Within r2SCAN+D3(BJ), Sr2TeI2 [R-3m, rhombohedral] is found to have a calculated lowest direct bandgap of 3.709 eV.